CoMnNiPb (F-43m, cubic); r2SCAN; net moment: 1.50 μB/atom